Q: What does DFT (r2SCAN) give for Co1 Rh2 Sc6 in Fmmm, No. 69?
A: The site moments (Co) is 1.51 μB and the site moments (Rh) is 0.32 μB.

Task: estimate the r2SCAN+U+rVV10 shifted to the HSE06 gap result for Cl9 Hg1 K3 Mn2 in P-3m1, No. 164.
Answer: refractive index at long wavelengths 1.81, electronic permittivity 3.27, refractive index at 589 nm 1.87, birefringence at long wavelengths 0.005, birefringence at 589 nm 0.015 and Abbe number 16

Task: estimate the DFT (r2SCAN) result for I1 O6 Pd1 Sr1 in C2, No. 5.
Answer: electron effective mass 4.90 electron masses

Task: estimate the r2SCAN+rVV10 result for C<sub>18</sub>H<sub>16</sub>O<sub>5</sub>S in P-1, No. 2.
Answer: mean Bader basin volume (C) 9.4 Å³, mean Bader basin volume (H) 6.1 Å³, mean Bader basin volume (O) 16.9 Å³ and mean Bader basin volume (S) 17.4 Å³

Q: What does r2SCAN+rVV10 give for C<sub>16</sub>H<sub>26</sub>Cu<sub>2</sub>N<sub>4</sub>O<sub>12</sub> in P-1, No. 2?
A: The magnetic moment is 0.00 μB per atom.

Task: estimate the DFT (r2SCAN) result for Cs1 Ga1 H1 Sb1 in P3m1, No. 156.
Answer: r2SCAN gap without the coupling 1.03 eV

Task: estimate the DFT (r2SCAN) result for Ba1 Cu9 Ge4 in I4/mcm, No. 140.
Answer: unscreened plasma energy of free electrons 3.27 eV, least unscreened plasma energy over polarisations 3.04 eV, lowest plasmon 14.85 eV, plasmonic quality −ε1/ε2 at 633 nm 0.22, sunlight absorbed by an opaque piece 38 % and daylight through a 10 nm film 19 %

Q: What does DFT (r2SCAN) give for Cu1 La1 Si3 in I4mm, No. 107?
A: The plasma frequency is 5.57 eV, the rms Fermi velocity is 7.36 ×10⁵ m/s, the resistivity times mean free path is 13.1 ×10⁻¹⁶ Ω m², the lowest plasma frequency is 3.44 eV, the highest plasma frequency is 6.38 eV and the resistivity times mean free path along best axis is 10.4 ×10⁻¹⁶ Ω m².